We ran r2SCAN+rVV10 on the reaction O-Sn(NMe2)3* + O3 → O-Sn(NMe2)2(NMeCH2-OOOH)* (oxidant's insertion; following O-H* + Sn(NMe2)4 → O-Sn(NMe2)3* + HNMe2; the grafted Sn is bonded to one O and one OH of the surface) on hydroxylated rutile SnO<sub>2</sub>(110) with 4.7 terminal OH and 4.7 bridging OH per nm² (slab model with a 1.29 nm² lateral cell) (remark: not checked against measurements; an electron probably moves on adsorption; sensitive to the slab's thickness; the starting surface has a lower form; the surface has already gained unpaired spins) and found that its binding energy before reaction (negative if bound) is -0.98 eV.
When the reaction O-H* + MnCp2 → O-Mn(C5H5)* + CpH (first ligand exchange) on α-cristobalite SiO2(101) with 4.9 single silanols per nm² (1.63 nm² cell) is calculated with RPBE//r2SCAN+rVV10 (remark: not checked against measurements), the binding energy before reaction (negative if bound) is -0.51 eV, the ΔE<sub>rxn</sub> from the separated reactants to the separated products is -0.02 eV, the best-site reaction energy including product desorption, from separated reactants to separated products (best of the sites found) is -0.27 eV, the reaction energy ΔE, separated reactants → adsorbed products (before desorption) is 0.02 eV and the E<sub>des</sub> of the gaseous product is -0.04 eV.
We ran HSE06-D3(BJ)//r2SCAN+rVV10 on the etch step (*Si)GeH3 + H(g) → *Si• + GeH4(g) (H• breaking the last Ge-Si back bond, from the Ge side; once the site has reacted with 2 H2) on hydrogen-passivated Si<sub>0.5</sub>Ge<sub>0.5</sub>(100)-2×1 surface with a single H bonded to every dimer atom (initial Ge coordination: H at 1.53, H at 1.53, H at 1.54, Si at 2.40 Å, bond broken: 2.40 Å, lateral cell area 1.22 nm²) (remark: not checked against measurements; one random arrangement of the alloy) and found that its binding energy of the reactant to the surface (negative if bound) is -0.02 eV.
We ran HSE06-D3(BJ)//r2SCAN+rVV10 on the etch step H2O2(g) → H2O (near the surface, with no covalent bond to it) + O (on the site's neighbour Si and a further Si), with the surface's Si-Si and As-Si parted (the first reaction of H2O2 near the Si-Si back bond of (*Si)2(*SiH)SiH; doped with As; As in place of a subsurface Si, two bonds from the site) on Si(100)(2×1) with two H atoms per dimer (one on each Si) (simulation box with 1.18 nm² in-plane area) (remark: not checked against measurements; a state is metallic, and so sensitive to the k-mesh; its electronic state is in doubt) and found that its binding energy of the reactant to the surface (negative if bound) is -0.30 eV.
We ran HSE06-D3(BJ)//r2SCAN+rVV10 on the etch step (*C)2CH2 + H(g) → (*C)CH3 + *C• (H• breaking the C-C back bond; once the site has reacted with 1 H2) on mono-H diamond(100)-(2×1), one H per dimer atom (periodic surface cell, 1.01 nm² in area) (remark: not checked against measurements) and found that its initial-state adsorption energy E<sub>ads</sub> (negative values indicate binding) is -0.03 eV and its reaction energy with the separated reactants as the zero of energy is 0.07 eV.
When the etch step (*Ge)2GeF2 + H2O(g) → (*Ge)GeF2(OH) + *GeH (H2O breaking the Ge-Ge back bond; once the site has reacted with 1 F2) on F-terminated Ge(111) (one F per surface Ge atom) (simulation box with 1.25 nm² in-plane area) is calculated with HSE06-D3(BJ)//r2SCAN+rVV10 with a ωB97M-V cluster correction (remark: not checked against measurements; an adsorbed atom starts beneath the surface), the binding energy of the reactant to the surface (negative if bound) is -0.47 eV and the product energy minus the sum of the isolated reactant energies is 0.17 eV.
When the reaction B(C2H5)3(g) → B(C2H5)2* + C2H5* (dissociative adsorption; B(C2H5)2 goes to the N atom and C2H5 to the Al atom) at two top atoms that face each other across a trough (bare Al and bare N) on clean AlN(10-10) (1.23 nm² cell) is calculated with HSE06-D3(BJ)//r2SCAN+rVV10 (remark: not checked against measurements), the initial-state adsorption energy ΔE<sub>ads</sub> (negative if energetically favourable) is -2.27 eV and the E<sub>rxn</sub> of the product vs. separated reactants is -2.18 eV.
When the reaction H2S(g) → SH* + H* (dissociative adsorption; SH goes to the Ga atom and H to the As atom) at two top atoms that face each other across a trough (bare Ga and bare As) on GaAs(110) clean surface (slab model with a 1.35 nm² lateral cell) is calculated with HSE06-D3(BJ)//r2SCAN+rVV10 (remark: not checked against measurements), the binding energy before reaction (negative if bound) is -0.96 eV and the reaction energy with the separated reactants as the zero of energy, to the product is -0.76 eV.